Computed values

We ran transition-state theory with Eckart tunneling on PW6B95-D3(BJ)//ωB97X-D3(BJ) on the protonolysis reaction Ta(CH3)(OH)2Cl2(g) + H2O(g) → Ta(OH)3Cl2(g) + CH4(g) (remark: the same calculation in ωB97M-V missed its lab check on rates) and found that its log10 of the rate constant in cm³ molecule⁻¹ s⁻¹ (100 °C, high-pressure limit) is -16.7, its log10 of the rate constant in cm³ molecule⁻¹ s⁻¹ (200 °C, high-pressure limit) is -16.1, its log10 of the rate constant in cm³ molecule⁻¹ s⁻¹ (300 °C, high-pressure limit) is -15.7 and its log10 of the rate constant in cm³ molecule⁻¹ s⁻¹ (400 °C, high-pressure limit) is -15.3.

We ran ωB97M-V//r2SCAN+rVV10 on GaMe3 adsorbed on bare amorphous Al2O3 (coverage 0.90 per nm², intact) (remark: not checked against measurements; partly dissociated, with a bond stretched by over 18%; one small patch, and a learned potential made the glass; at best metastable, as a reacted form is lower in r2SCAN+rVV10) and found that its adsorption energy (negative if bound) is -1.84 eV.